{"formula": "KOsOF4", "sg": "C2/m", "xc": "r²SCAN", "Os quadrupolar coupling constant C_Q (absolute value) [MHz]": 722, "highest NQR transition frequency for Os [MHz]": 366}
{"formula": "a-La2O3", "case": "interstitial nickel atom, mean over sites", "xc": "HSE06", "remark": "this method missed its lab check; a learned potential made the glass", "vertical CTL (0 → +1) vs. VBM [eV]": 2.31, "E_c − E_vert(0→+1) [eV]": 2.46}
{"formula": "Hf4IrSi", "sg": "P4/mcc", "case": "193Ir Mössbauer spectroscopy", "xc": "r²SCAN", "Mössbauer quadrupole splitting of iridium [mm/s]": -4.49, "main component V_zz of the EFG tensor at Ir [×10²¹ V/m²]": -29.1, "asymmetry parameter of the electric field gradient at Ir": 0.00}
{"formula": "AuCrS4", "sg": "P2/m", "xc": "r²SCAN", "AFM ordering temperature (T_N) [K]": 154, "mean-field ordering temperature [K]": 197, "magnon energy bandwidth [meV]": 48}
{"formula": "Ba3Sr2Pt2", "sg": "C2/m", "xc": "r²SCAN", "density of states at the Fermi level [per eV per atom]": 0.44, "γ_band [mJ/(mol K²)]": 7.28}
{"formula": "MgBeS2", "sg": "I-42d", "xc": "r²SCAN", "remark": "signs depend on the cell's orientation", "electro-optic tensor element r41 [pm/V]": 0.29, "electro-optic tensor element r63 [pm/V]": 0.28}
{"formula": "SrZr2F10", "sg": "C2/c", "case": "mobile holes (h⁺)", "xc": "r2SCAN + SOC", "remark": "The holes are so heavy that they may hop rather than move in bands, which the calculation assumes", "maximum PF/τ at room temperature [×10¹⁰ W/(m K² s)]": 5.3, "maximum PF/τ at 600 K [×10¹⁰ W/(m K² s)]": 4.8, "maximum PF/τ at 900 K [×10¹⁰ W/(m K² s)]": 4.0}
{"formula": "RbBaMnS4", "sg": "P21/m", "xc": "r2SCAN + SOC", "MCA constant [MJ/m³]": 0.0051, "MAE [meV per magnetic atom]": 0.0061}
{"formula": "SrCa3", "sg": "C2/m", "xc": "r²SCAN", "density of states at the Fermi level [per eV per atom]": 0.42, "γ_band [mJ/(mol K²)]": 3.92}
{"formula": "MnCo4Al3", "sg": "Pmmm", "xc": "r2SCAN + SOC", "m_orb(Mn) for M ∥ a [μ_B]": 0.018, "Mn orbital magnetic moment (spin quantization axis along b) [μ_B]": 0.017}
{"formula": "ternary skutterudite Rh2Ge3Se3", "sg": "R-3", "case": "Ge vacancy, site 18f at 0.01 0.17 0.84", "xc": "HSE06", "remark": "further charges may be stable", "ε(1-/2-) − E_v [eV]": 0.26, "E_c − ε(1-/2-) [eV]": 0.71, "ε(2-/3-) − E_v [eV]": 0.95, "E_c − ε(2-/3-) [eV]": 0.02}
{"formula": "Ce2HfGeN5", "sg": "Cmc21", "xc": "r²SCAN", "density of states at the Fermi level [per eV per atom]": 0.46, "γ_band [mJ/(mol K²)]": 9.63}